* Pb3C2Ge in I-4m2: PET-MAD-S 1.6 (machine-learned potential) cell volume per atom 22.9 Å^3/atom